DFT results

HSE06 predicts that Cs<sub>5</sub>AuSe<sub>2</sub> (space group Imm2, #44) has a V/N of 57.3 Å³ per atom.